HSE06-D3(BJ)//r2SCAN+rVV10 with a CCSD(T) cluster correction gives the reaction Cl* + H* → HCl(g) (recombinative desorption) at the two atoms of one dimer (Si-Cl and Si-H) on otherwise H-covered Si(001)-2×1, calculated in a cell of four dimers (1.18 nm² cell) (remark: r2SCAN+rVV10 missed its lab check on barriers; no saddle was found) an E_act of 2.99 eV.